Formula; Symmetry; Case; Functional; DOS within ~0.2 eV of EF [states/eV per atom]; Strain energy per atom [meV atom⁻¹]; Shear component of the stress tensor [GPa]
Al5Mo3; P4/mmm; [110], [001] shear strain component = +4.5%; PBE; 0.702; 7.693; 3.548